According to transition-state theory on PBEsol, isolated Sb(ads) at step B (triangular microfacet) of Ti(0001) (remark: the same calculation in r2SCAN+rVV10 missed its lab check on barriers; the prefactor is assumed, and may be tenfold off) has a hopping rate per path for step descent at 25 °C of 0.45 s⁻¹, a hopping rate per path for step descent at 100 °C of 150 s⁻¹, a hopping rate per path for step descent at 250 °C of 120000 s⁻¹ and a hopping rate per path for step descent at 400 °C of 4.8e+06 s⁻¹.